Simulation summary

HfSnS4, two-dimensional crystal by HSE06 → IP 7.26 eV
GeBiSbSe4, two-dimensional crystal by MS2 → IP 5.67 eV
CdHgI4, two-dimensional crystal by HSE06 → IP 6.93 eV
MoSeTe, sheet, +2% biaxial strain in its plane by PBE (remark: doubtful) → IP 5.52 eV
MoSSe, sheet, -1.5% uniaxial strain in its plane, at right angles to a shortest lattice vector by PBE (remark: doubtful) → IP 5.99 eV
Sn3ZnO4, two-dimensional crystal by HSE06@PBE (remark: doubtful) → IP 6.00 eV
WMo2S6, two-dimensional crystal, +3.6% biaxial strain in its plane by TPSS → IP 5.70 eV
NaNbCl6, two-dimensional crystal, +1.5% biaxial strain in its plane by HSE06@PBE → IP 8.67 eV
SbInSeTe2, sheet by PW91 (remark: doubtful) → IP 4.62 eV
PbSnNF, two-dimensional crystal, +2.4% biaxial strain in its plane by PBEsol (remark: doubtful) → IP 4.88 eV
LiGaSSe, sheet, on the lattice of InGaSSe by PBE+D4 (remark: doubtful) → IP 3.35 eV
SnBiInTe4, two-dimensional crystal by LDA (remark: doubtful) → IP 4.98 eV
Sb2SeTe2, two-dimensional crystal, +1.5% uniaxial strain along a shortest lattice vector by PBEsol (remark: doubtful) → IP 4.96 eV
Bi2Te2Se, two-dimensional crystal, +0.8% biaxial strain in its plane by LDA (remark: doubtful: the k-points may have missed a band edge, or a crossing of bands) → IP 5.62 eV
SnSb2Se2Te2, sheet, +3.2% uniaxial strain along a shortest lattice vector, other dimensions held by r²SCAN (remark: doubtful) → IP 4.72 eV
GeS, two-dimensional crystal, on the lattice of GeSe by LAK → IP 5.22 eV
HfS2, two-dimensional crystal, on the lattice of HfSe2 by HSE06 → IP 7.23 eV
Mo2SSe3, sheet by PBE+rVV10L (remark: doubtful) → IP 5.31 eV
CdTeMoO6, two-dimensional crystal, +1.5% biaxial strain in its plane by HSE06@PBE → IP 8.73 eV
B3P2N, sheet by HSE06@PBE → IP 4.63 eV
GeTe, sheet by HSE06 → IP 4.43 eV
Bi2SbAsSe3Te3, two-dimensional crystal, -2% biaxial strain in its plane by PBEsol (remark: doubtful) → IP 5.33 eV
WMoTe4, two-dimensional crystal by r²SCAN → IP 4.95 eV
NbWReS6, two-dimensional crystal by PBEsol → IP 5.75 eV